Calculated properties

- ordered AgCl$_{0.8}$Br$_{0.2}$ (C2/m, no. 12), ε$_{biax}$ = +1.5% in the (001) plane: DFT (PBEsol) strain energy per atom 1.104 meV atom⁻¹, avg. in-plane stress (+ = tension) 0.597 GPa
- O6 Si2 Sn1 (C2, no. 5), +1% axial strain in the [100] direction: rigid-ion Morse (force field) strain energy per atom 0.196 meV atom⁻¹, σ$_{uniaxial}$ (tensile > 0) 0.481 GPa
- hcp Ru (P63/mmc), +0.75% biaxial strain in the (10-10) plane: PET-OMAD-S (machine-learned potential) strain energy per atom 3.038 meV atom⁻¹, avg. in-plane stress (+ = tension) 4.831 GPa
- Nb1 O4 V1 (Cmmm, no. 65), ε$_{biax}$ = +2.25% in the (001) plane: MACE-MPA-0 (machine-learned potential) (remark: not the ground state) strain energy per atom 8.996 meV atom⁻¹, avg. in-plane stress (+ = tension) 5.448 GPa
- β-Ag2Te (P21/c), +4.5% biaxial strain in the (001) plane: PET-OMat-S (machine-learned potential) strain energy per atom 17.60 meV atom⁻¹, avg. in-plane stress (+ = tension) 2.159 GPa
- ordered Al$_{0.25}$Ga$_{0.75}$P (P$\bar{4}$3m, no. 215), ε$_{biax}$ = -1.5% in the (001) plane: PBE+D3(BJ) strain energy per atom 4.069 meV atom⁻¹, avg. in-plane stress (+ = tension) -2.101 GPa
- Cd1 Mg1 Te4 Zn2 (Cm, no. 8), +2.25% biaxial strain in (001), no Poisson relaxation: PET-OMat-S (machine-learned potential) strain energy per atom 8.299 meV atom⁻¹, avg. in-plane stress (+ = tension) 1.737 GPa
- Li2TiF6 (P42/mnm), -1% uniaxial strain along [100]: SevenNet-l3i5 (machine-learned potential) strain energy per atom 0.209 meV atom⁻¹, σ$_{uniaxial}$ (tensile > 0) -0.592 GPa
- Al1 As2 In2 Sb1 (P3m1, no. 156), ε$_{biax}$ = -2.4% in the (0001) plane: r2SCAN meta-GGA strain energy per atom 12.61 meV atom⁻¹, avg. in-plane stress (+ = tension) -3.019 GPa
- FeCo2CSn (P4/mmm), +2.25% shear strain between [001] and [110]: SevenNet-0 (machine-learned potential) strain energy per atom 0.376 meV atom⁻¹, shear stress 0.473 GPa
- Co1 Ni1 Pt2 Si4 (Pm, no. 6), +4.5% biaxial strain in (001), no Poisson relaxation: PET-OMat-S (machine-learned potential) strain energy per atom 63.43 meV atom⁻¹, avg. in-plane stress (+ = tension) 14.78 GPa
- N8 O6 Sc1 Si6 Y3 (Cm, no. 8), -1% axial strain in the [100] direction: DFT (PBEsol) strain energy per atom 1.109 meV atom⁻¹, σ$_{uniaxial}$ (tensile > 0) -2.913 GPa
- α-MnTe, +2.4% biaxial strain in (0001), no Poisson relaxation: DFT (PBE) (remark: doubtful) strain energy per atom 8.130 meV atom⁻¹
- Mo1 S1 Se1 (C2/m, no. 12), ε$_{biax}$ = -2% in the (100) plane: SevenNet-0+D3(BJ) (machine-learned potential) strain energy per atom 9.050 meV atom⁻¹, avg. in-plane stress (+ = tension) -4.644 GPa
- S2 Ta1 Te2 Ti1, 2D form, biaxial in-plane strain ε = +2%: SevenNet-l3i5 (machine-learned potential) strain energy per atom 5.383 meV atom⁻¹, avg. in-plane σ$_{2D}$ (tension > 0) 1.132 N/m
- Si5CGe4 (I-4m2), -1% biaxial strain in the (001) plane: PET-OMAD-S (machine-learned potential) strain energy per atom 1.884 meV atom⁻¹, avg. in-plane stress (+ = tension) -1.652 GPa
- rutile GeO$_2$ (P4$_2$/mnm, no. 136), +1% axial strain in the [001] direction: rigid-ion Morse (force field) strain energy per atom 1.330 meV atom⁻¹, σ$_{uniaxial}$ (tensile > 0) 4.495 GPa
- Mg2 O3 Zn1 (I4/mmm, no. 139), +1.6% biaxial strain in (001), no Poisson relaxation: rigid-ion Morse (force field) strain energy per atom 5.731 meV atom⁻¹, avg. in-plane stress (+ = tension) 5.817 GPa
- Cd1 Cl1 Hg1 P1 (Pmm2, no. 25), ε$_{biax}$ = -1.2% in the (010) plane: DFT (PBE) strain energy per atom 1.857 meV atom⁻¹, avg. in-plane stress (+ = tension) -0.702 GPa
- Ge5 Pb1 (C2/m, no. 12), -1.5% axial strain in the [100] direction: DFT (PBEsol) (remark: doubtful) strain energy per atom 1.482 meV atom⁻¹
- Ge1 N8 Si4 Zr1 (R3m, no. 160), ε$_{biax}$ = +2% in the (11$\bar{2}$0) plane: SevenNet-l3i5+D3(BJ) (machine-learned potential) strain energy per atom 10.97 meV atom⁻¹, avg. in-plane stress (+ = tension) 8.852 GPa
- antifluorite Mg$_2$C, -3.6% axial strain in the [001] direction: PET-MAD-S 1.6+D3(BJ) (machine-learned potential) strain energy per atom 16.23 meV atom⁻¹, σ$_{uniaxial}$ (tensile > 0) -11.41 GPa
- 3R-AgInO$_2$, ε$_{biax}$ = +1% in the (0001) plane: PBE+D3(BJ) strain energy per atom 1.659 meV atom⁻¹, avg. in-plane stress (+ = tension) 1.829 GPa
- Ga1 In1 O3 (R3c, no. 161), ε$_{biax}$ = -0.8% in the (11$\bar{2}$0) plane: PET-MAD-S 1.6 (machine-learned potential) strain energy per atom 1.325 meV atom⁻¹, avg. in-plane stress (+ = tension) -2.495 GPa
- Ag1 Cs3 O1 (P6$_3$/mmc, no. 194), ε$_{biax}$ = -2% in the (10$\bar{1}$0) plane: DFT (PBEsol) strain energy per atom 2.488 meV atom⁻¹, avg. in-plane stress (+ = tension) -0.475 GPa
- Sb2SeTe2, sheet, +4.8% biaxial strain in its plane: WC strain energy per atom 35.18 meV atom⁻¹, avg. in-plane σ$_{2D}$ (tension > 0) 3.435 N/m
- La1 Lu2 O6 Y1 (Pm, no. 6), -1% axial strain in the [100] direction: PET-OMAD-S (machine-learned potential) strain energy per atom 0.721 meV atom⁻¹, σ$_{uniaxial}$ (tensile > 0) -1.666 GPa
- Mo1 S2 Se2 W1, 2D form, biaxial in-plane strain ε = +2.25%: Stillinger-Weber (force field) strain energy per atom 12.89 meV atom⁻¹, avg. in-plane σ$_{2D}$ (tension > 0) 2.920 N/m
- Cd4SeTe3 (P3m1), -2% biaxial strain in the (0001) plane: bond-order (force field) strain energy per atom 5.964 meV atom⁻¹, avg. in-plane stress (+ = tension) -1.451 GPa
- 4H-ZnS, +1.6% biaxial strain in (0001), no Poisson relaxation: DFT-LDA strain energy per atom 5.974 meV atom⁻¹, avg. in-plane stress (+ = tension) 3.080 GPa
- Hf1 Se8 Ti2 Zr1 (Pmm2, no. 25), +2% biaxial strain in (001), no Poisson relaxation: GFN1-xTB (tight binding) strain energy per atom 9.758 meV atom⁻¹, avg. in-plane stress (+ = tension) 3.088 GPa
- Pt1 Rh1 (R$\bar{3}$m, no. 166), ε$_{biax}$ = -1.5% in the (10$\bar{1}$0) plane: SevenNet-l3i5 (machine-learned potential) strain energy per atom 7.870 meV atom⁻¹, avg. in-plane stress (+ = tension) -5.696 GPa